substitutional B_Ge near the interface of GeO2 with an Ge(001) substrate, depth in Ge = 3.6 Å, relative to interface 1
functional: HISS
remark: one site in one model; shallow levels aren't counted
charge state stable for all Fermi levels in the Ge band gap: -1 e